Calculated properties

triclinic SnPbAuI$_{7}$ in P1, #1; DD-r²SCANH; theoretical direct gap E$_{g}$,dir: 1.631 eV